Within r2SCAN+U, Fr2KMn2F7 (I4/mmm) is found to have a field gradient Vzz (Mn) of -2.29 ×10²¹ V/m², a field gradient's asymmetry (Mn) of 0.00, a quadrupole coupling size (Mn) of 18.2 MHz and a highest NQR line (Mn) of 5.47 MHz.

Within r²SCAN, La2MgPt3Sn4 (P-4m2) is found to have a field gradient Vzz (La) of 6.89 ×10²¹ V/m², a field gradient's asymmetry (La) of 0.04, a quadrupole coupling size (La) of 34.3 MHz, a highest NQR line (La) of 7.36 MHz, a field gradient Vzz (Mg) of -0.80 ×10²¹ V/m² and a field gradient's asymmetry (Mg) of 0.00.

CaMg2Zn2Sn2 (R-3m) was studied in r²SCAN, where its field gradient Vzz (Ca) equals -0.12 ×10²¹ V/m², its field gradient's asymmetry (Ca) equals 0.00, its quadrupole coupling size (Ca) equals 0.123 MHz, its highest NQR line (Ca) equals 0.026 MHz, its field gradient Vzz (Mg) equals 0.12 ×10²¹ V/m² and its field gradient's asymmetry (Mg) equals 0.00.

C16H24N6O6S2 (P-1) was studied in r2SCAN+rVV10, where its field gradient Vzz (S) equals -1.76 ×10²¹ V/m², its field gradient's asymmetry (S) equals 0.48, its quadrupole coupling size (S) equals 2.96 MHz and its highest NQR line (S) equals 1.54 MHz.

RbLiPb2Cl6 (R3) was studied in r2SCAN+rVV10, where its field gradient Vzz (Rb) equals 3.42 ×10²¹ V/m², its field gradient's asymmetry (Rb) equals 0.00, its quadrupole coupling size (Rb) equals 11.0 MHz, its highest NQR line (Rb) equals 5.52 MHz and its field gradient Vzz (Li) equals 0.00 ×10²¹ V/m².

K3Zn2SnF9 (P-3m1) was studied in r²SCAN, where its field gradient Vzz (Zn) equals 0.37 ×10²¹ V/m², its field gradient's asymmetry (Zn) equals 0.00, its quadrupole coupling size (Zn) equals 1.10 MHz, its highest NQR line (Zn) equals 0.329 MHz, its field gradient Vzz (Sn) equals -4.61 ×10²¹ V/m² and its field gradient's asymmetry (Sn) equals 0.00.

La2YPt2AgIn3 (Amm2) was studied in r²SCAN, where its field gradient Vzz (La) equals -5.95 ×10²¹ V/m², its field gradient's asymmetry (La) equals 0.82, its quadrupole coupling size (La) equals 29.7 MHz, its highest NQR line (La) equals 5.90 MHz, its field gradient Vzz (Y) equals 4.16 ×10²¹ V/m² and its field gradient's asymmetry (Y) equals 0.46.

Within r2SCAN+U, Co2Ti3P6TeO24 (R3) is found to have a field gradient Vzz (Te) of -8.09 ×10²¹ V/m² and a field gradient's asymmetry (Te) of 0.00.